First-principles data

According to r2SCAN meta-GGA, ordered Sr$_{0.5}$Ca$_{0.5}$NiH$_{3}$ in P4/nmm, tetragonal has a contrast of the reflectance between polarisations at 555 nm of 2 points. At the r2SCAN meta-GGA level, NiGe$_{2}$ (nickel digermanide) in Pnnm, orthorhombic shows a formation energy of -0.07 eV/atom. At the r²SCAN+rVV10 level, Ba6SrBi3F8 in P4mm shows a net magnetic moment of 0.00 μB/atom. At the DFT (PBEsol) level, MgHfH$_{4}$ in R$\bar{3}$m, rhombohedral shows a net magnetic moment of 0.00 μB/atom.